DFT results

With DFT (LDA), we obtain for a sheet of MoSn2S6 (R-3) (2 layers) (remark: doubtful: the cells may differ in a second way, such as a distortion that only some of them made, so their differences needn't come from the stated change) a cleaving energy of 0.2 J m-2.
Calculations on a sheet of TaWS4 (Pmma, orthorhombic) (1-layer slab) with PBE+D3(BJ) yield a cleaving energy of 0.6 J m-2.